pristine anatase TiO2(101), surface Ti atom (bonded to 5 O, and to O of the adsorbate; 0.8 Å below the adsorbate-free surface's top heavy atom) beside reacted MoOCl4 (split into Cl3MoO (on O and Ti) and Cl (on Ti)), coverage = 0.86/nm2 by r2SCAN+rVV10 (remark: other products may be lower) -> shortest bond length Ti-O 1.82 Å, longest bond length Ti-O 2.06 Å, bond length Ti-O (to the adsorbate) 2.36 Å
silicon (Si), carbon–gold complex (C_Si–Au_Si), charge -1, spin 1, about C3v symmetry, nucleus: Au with 1 C at 2.26 Å and 3 Si at 2.46 to 2.47 Å, part of the defect and with the most spin by HSE06 (remark: transition-metal guests' couplings missed their lab check; the orbital term is left out, and may be large) -> principal ¹⁹⁷Au hyperfine value (smallest in size) -30.9 MHz, principal ¹⁹⁷Au hyperfine value (middle in size) -30.9 MHz, principal ¹⁹⁷Au hyperfine value (largest in size) -53.9 MHz, core-polarization part of the isotropic ¹⁹⁷Au hyperfine coupling -8.61 MHz
methylated a-SiO2 (SiOCH model) with 2.8 Si-CH3 and 1.4 OH per nm², reaction O-H* + SiH3(nBu) → O-SiH2(nBu)* + H2 (SiH3(nBu) = butylsilane), supercell area of 1.45 nm² by optB88-vdW//r2SCAN+rVV10 (remark: not checked against measurements; one patch of a glass that a learned potential made; the slab may have a lower form) -> reaction energy (from the separated reactants to the adsorbed products) -1.60 eV, reaction energy (from the separated reactants to the separated products) -1.52 eV, desorption energy of the gaseous product 0.08 eV
wurtzite CoO(0001) with 5.7 bridging OH per nm² (a model of cobalt's native oxide), reaction O-H* + Ru(tmm)(CO)3 → O-Ru(CO)3(tmm·H)* (Ru(tmm)(CO)3 = tricarbonyl(trimethylenemethane)ruthenium) at a full inhibitor layer of acetylacetone (enol) (bound by Hacac + OH* → C5H7O2* + H2O; 2.8 per nm²), less one molecule per cell,, 1.40 nm² cell by HSE06-D3(BJ)//r2SCAN+rVV10 (remark: not checked against measurements; other bonds change too) -> reaction energy (from the separated reactants to the adsorbed products) -0.43 eV
gas-phase reaction BCl3(thf) → BCl3 + THF, thf: tetrahydrofuran by a collision-limit estimate on CCSD(T)//PBE0-D3(BJ) (remark: not checked against measurements) -> log10 of an upper bound on the high-pressure rate constant in s⁻¹ (200 °C) 10.3, log10 of an upper bound on the high-pressure rate constant in s⁻¹ (300 °C) 11.7, log10 of an upper bound on the high-pressure rate constant in s⁻¹ (400 °C) 12.7
reaction CuI* + H* → Cu* + HI* on Al-terminated θ-CuAl2(001) by harmonic transition-state theory on r2SCAN+rVV10//rev-vdW-DF2 (remark: the same calculation in rev-vdW-DF2 missed its lab check on barriers; the surface itself rearranges; a lower path, on which other bonds change too, may exist; only an estimate, as no saddle converged) -> log10 of the backward rate constant in s⁻¹ (300 °C, per site at unit coverages) 9.8
reaction Ni(CH2CHCH2)(Cp)* → Ni(CH2CHCH2)* + (Cp)* on Al/Ni-terminated NiAl(110) precovered with 12.8 Al per nm², A = 0.94 nm² by rev-vdW-DF2 (remark: this method missed its lab check on clean surfaces' barriers; the surface itself rearranges; DFT didn't follow the whole path) -> reverse activation barrier from the separately adsorbed products 2.77 eV
reaction Si2* → 2 Si* on Si-terminated tetragonal MoSi2(112) by harmonic transition-state theory on rev-vdW-DF2 (remark: this method missed its lab check on barriers; the saddle has no imaginary mode on a rigid slab; the surface itself rearranges) -> log10 of the backward rate constant in s⁻¹ (300 °C, per site at unit coverages) 11.1